- BaCaSbBr (R-3m): DFT-HSE06 (remark: doubtful) directionally averaged hole effective mass (harmonic mean) 2.944 mₑ
- monoclinic Y2C3N6 (C2/m), -1% uniaxial strain along [010]: DFT-HSE06 atomic volume 13 Å3/atom
- hexagonal ZrSe (P63/mmc): SOGGA stiffness matrix element C13 96.42 GPa, stiffness matrix element C33 274.6 GPa, stiffness matrix element C44 153.6 GPa, Poisson's ratio (Voigt–Reuss–Hill average) 0.238, longitudinal wave speed cL in a polycrystal 5.802 km s⁻¹, transverse sound velocity vt of the polycrystalline aggregate 3.403 km s⁻¹
- orthorhombic HfZr2Pt4Bi4 (Ama2): CAM-B3LYP calculated bandgap energy 3.0 eV
- monoclinic YbIn2O4 (C2/m): DFT-HSE06 (remark: 4f levels left out) calculated bandgap energy 1.9 eV
- monoclinic Cd4Hg2SeTe5 (Cm), at 2 GPa: DFT-HSE06 maximum distance from Cd to its first-shell neighbors 2.827 Å, volume change -4.299 %
- monoclinic Ca2GeO4 (P21/c): DFT-r2SCAN heat of formation -2.8 eV/atom
- cubic Y3GeC (Pm-3m): DFT-PBEsol atomic volume 22 Å3/atom